- FeGe2 in P4/mmm: r2SCAN meta-GGA volume magnetization μ_0M 0.47 T, DOS spin polarization at E_F -7 %
- tetragonal VNi12As3 in P4/mmm: r2SCAN meta-GGA volume magnetization μ_0M 0.22 T, DOS spin polarization at E_F -8 %
- monoclinic Pb2MnUO6 in C2/m: r2SCAN+U volume magnetization μ_0M 0.40 T
- LiY2Si2 in P4/mbm: r2SCAN meta-GGA volume magnetization μ_0M 0.080 T, DOS spin polarization at E_F -36 %